r²SCAN run on alpha-WB (110) surface finished: E_vac − E_F = 4.72 eV
r²SCAN+rVV10 run on orthorhombic Ca₄InO (021) surface (Cmcm) finished: E_vac − E_F = 2.65 eV
GGA-PBEsol run on rhombohedral NaCeZr₂N₄ (011̄8) surface (R3̄m) finished: E_vac − E_F = 2.56 eV
r²SCAN run on FeCo2Si3 (Cmmm), (131) surface finished: E_vac − E_F = 4.86 eV
r²SCAN run on hexagonal TbBeP (101̄2) surface (P6₃/mmc) finished: E_vac − E_F = 3.66 eV
GGA-PBEsol run on HfRe (Pm-3m), (310) surface finished: E_vac − E_F = 3.84 eV
r²SCAN+rVV10 run on orthorhombic Sc₄ZrN₅ (105) surface (Immm) finished: E_vac − E_F = 2.47 eV
r²SCAN run on tetragonal Sc₂ZrTaOs₄ (113) surface (P4/mmm) finished: E_vac − E_F = 4.02 eV